First-principles data

formula, space group, theory, remark, result
orthorhombic Ta2MoSi, Ama2, HSEsol, -, volume 15.5 Å^3/atom
Ba3SrAsSbBr2, Pm, PET-MAD-S 1.6 (machine-learned potential), -, bulk modulus K 24 GPa
triclinic Cd4Hg2S4TeSe, P1, GGA-PBEsol, without LO-TO splitting, highest optical phonon frequency at Γ 283 cm⁻¹
AuAg3, Fmmm, HSE06 hybrid DFT, -, N(E) within ~0.4 eV of E_F 0.235 states/eV per atom